Computed values

[PBE] orthorhombic ordered SnS1.5Te0.5 (Imm2), (110) face, 10.9 Å thick layer: calculated VBM–CBM gap = 0.2 eV
[PBEsol] HfZrSnS6, free-standing 2D crystal: electron affinity = 5.9 eV